Compound, Space group, System, Theory, Remark, Surface energy [J/m²]
BeSnP2, I-42d, (211) slab, r2SCAN+rVV10, may be polar, 1.22